Simulation summary

- Hf2SnP (space group R3m): r2SCAN ρλ along the worst axis 30.6 ×10⁻¹⁶ Ω m²